Simulation summary

Calculations on the ligand transfer O* + GeF4 → O-GeF3* + F*, which hands F to a top Hf atom (originally bonded to 6 O) on m-HfO$_{2}$($\bar{1}$11), clean surface (1.31 nm² cell) with r2SCAN+rVV10 (remark: the saddle covers only a later part of the step) yield a r(F-Hf) at the TS, bond formed of 1.98 Å, a r(Ge-O) at the TS, bond formed of 1.72 Å, a Ge-F separation at the saddle point (bond broken in the reaction) of 2.55 Å and a lower bound on the imaginary frequency of the transition state of 42 cm-1.